Calculated properties

Compound, Symmetry, Theory, Remark, Energy of formation [eV per atom], measured
La3TiAl2O9, P-3m1, rMS-RPBEl, doubtful: it includes the strain energy of another functional's geometry, -3.11, -
BiCuTe2, "I-42d, #122", HSE06 hybrid DFT, doubtful: it includes the strain energy of another functional's geometry, -0.11, "BiCuTe2 (phase not stated): formation enthalpy = -61.3 kJ/mol (298 K, EMF)"
Nb2Ni5Pd5, "Pmmm, #47", PET-OMat-S (machine-learned potential), -, -0.22, -
Na2HF, P4/mmm, DFT (PBEsol), -, -1.46, -